Compound & Space group & Theory & Result \\
\hline
Mg$_2$ScO$_4$ & I4/mmm & MACE-MPA-0 (machine-learned potential) & enthalpy of formation -2.36 eV atom⁻¹ \\
monoclinic Ga2SeSTe & Cc, monoclinic & r2SCAN meta-GGA & mean atomic volume 27.5 Å3/atom \\